Compound	Space group	Case	measured	Functional	Remark	Surface energy per unit area [J/m^2]
Ti4RhPd	P4/mmm	(110) surface, 8.6 Å film	-	PET-MAD-S 1.6 (machine-learned potential)	-	2.17
LaPd₄In₂	No. 139	(101) face, 13.1 Å thick film	-	optB88-vdW	doubtful: it includes the strain energy of another functional's geometry	1.14
HfTiSi₄	No. 22	(110) face, 6.3 Å thick film	-	PET-OMAD-S (machine-learned potential)	-	2.25
Au (gold)	No. 225	(0001) face, 9.8 Å thick film	Au (fcc, Fm-3m): mean surface energy 1.4 J/m² (solid surface tension)	PET-OMat-S (machine-learned potential)	-	0.64
RuIr2Co2	P-3m1	(10-10) surface, 6.9 Å film	-	PBEsol	-	3.17
GdMnO3	Pnma	(001) surface, 10.6 Å film	-	PET-OMat-S (machine-learned potential)	not the ground state	1.13
Sc₆Au₅Ag	No. 65	(010) face, 7.2 Å thick film	-	PBEsol	-	1.28
ZrTi₂V₂N₅	No. 139	(110) face, 8.5 Å thick film	-	vdW-DF-cx	doubtful: it includes the strain energy of another functional's geometry	1.56